Computed values

crystal, space group, case, theory, remark, result
ordered Hg0.25Zn0.75S0.75Te0.25, Cm, "neutral mercury vacancy (V_Hg), 32-atom cell", RS-DDH, -, calculated highest occupied to lowest unoccupied eigenvalue gap 0.000 eV
PbAtI, Cm, -, BEEF-vdW, doubtful, directional harmonic mean hole mass ⟨1/mh*⟩⁻¹ 2.054 m_0
Ti2TaSb (titanium tantalum antimonide), P4/mmm, "(110) slab, 9.7 Å film", SOGGA, -, work function 4.30 eV
LiFePb2O6 (lithium iron lead oxide), R3, "neutral oxygen vacancy (V_O) (next to 1 Fe and 1 Li), 40-atom cell", HSE06 hybrid DFT, -, electronic DOS in a window of about ±0.4 eV centered on the Fermi energy 0.030 states/eV per atom; spin polarization near EF -35.55 %; total spin magnetic moment of the cell 8 μB; highest spin moment of any atom 3.109 μB
Ca2AuO2Br, R-3m, "(11-20) slab, 3.8 Å film", HISS+SOC, -, calculated electronic band gap 3.76 eV
Hf2RhAl3 intermetallic, R-3m, -, SCAN+rVV10, doubtful: it includes the strain energy of another functional's geometry, enthalpy of formation -0.76 eV per atom
BaLa3 intermetallic, R-3m, -, DFT (PBEsol), -, electronic DOS in a window of about ±0.2 eV centered on the Fermi energy 1.580 states/eV per atom; mean Fermi speed 2.855 10⁵ m/s; Voigt–Reuss–Hill shear modulus 13.91 GPa; modulus of elasticity (Hill average) 34.04 GPa; elastic tensor component C11 45.19 GPa; elastic tensor component C12 11.55 GPa
NiCu intermetallic, I4_1/amd, "(001) slab, 15.7 Å film", r2SCAN meta-GGA, -, calculated electronic band gap 0.00 eV
TiCoNiAl5, I4mm, -, DFT-LDA, doubtful: it includes the strain energy of another functional's geometry, energy relative to the composition-weighted average of TiNi2Al5 and TiCo2Al5 in their I4/mmm forms -0.876 meV per atom
beta-SeO2, Pmc2_1, -, r2SCAN+SOC, -, calculated largest spacing between adjacent energy levels near the Fermi level 4.113 eV; calculated highest occupied to lowest unoccupied eigenvalue gap 4.113 eV
Ag5AuSn2 intermetallic, Amm2, -, SG4, doubtful: it includes the strain energy of another functional's geometry, energy relative to the composition-weighted average of Au3Sn and Ag3Sn in their Cmcm forms -11.89 meV per atom
TaRh2 intermetallic, Cmcm, -, r2SCAN+D3(BJ)-ATM+SOC, -, electronic DOS in a window of about ±0.2 eV centered on the Fermi energy 0.619 states/eV per atom